adsorbed CF₂ on bare Pt(111), coverage 0.94 per nm², intact | rev-vdW-DF2 | shortest C(adsorbate)-Pt(surface) bond length 2.04 angstrom